According to optB88-vdW, C26H12Se8 in P-1 has an electron effective mass of 3.82 m_0.
At the r2SCAN level, the nickel germanide NiGe in P213 shows a formation energy per atom of -0.1 eV atom⁻¹.
At the r2SCAN level, BeCd6S3Te4 in R3m shows an average volume per atom of 29 Å³ per atom.
According to r2SCAN, GePbC in I-4m2 has a N(E) within ~0.2 eV of E_F of 0.538 states/eV per atom.
According to EAM (force field), Mo5Ag3 in C2/m has a B_0 of 186 GPa.
According to PBEsol, Hg2Zn2SSe3 in P3m1 has a B_0 of 59 GPa.
At the PBEsol level, intermetallic TaRh2 in Immm shows a B_0 of 266 GPa.
According to PET-MAD-S 1.6 (machine-learned potential), the magnesium lead sulfide Mg3Pb4S7 in R-3m has a B_0 of 64 GPa.
According to MS-PBEl, the barium hafnium tantalum oxide Ba2HfTaO6 in P4/mmm has a N(E) within ~0.2 eV of E_F of 0.242 states/eV per atom.
At the EAM (force field) level, Fe6PtNi2 in P-3m1 shows an average volume per atom of 12 Å³ per atom.
At the rev-vdW-DF2 level, Au2GeSe3 in Cmc21 ((100) biaxial strain, ε = +0.75%) shows an average volume per atom of 26 Å³ per atom.
At the PBEsol+DMFT level, MnLi2SiSe4 in I-42m ((001) biaxial strain, ε = +1.5%) shows a largest long-lived d-shell local moment in the paramagnetic state of 4.838 Bohr magnetons and a highest instantaneous on-site magnetic moment of the d electrons of 4.855 Bohr magnetons.